Calculated properties

Ag2HgSnTe3S (Cm), Sb on Sn's site, in the growth that favours it most
functional: r2SCAN+rVV10 with HSE06 band edges
formation energy with Fermi level at valence band top (charge +1): 0.38 eV
formation energy with Fermi level at valence band top (charge 0): 0.73 eV
formation energy with Fermi level at valence band top (charge -1): 1.33 eV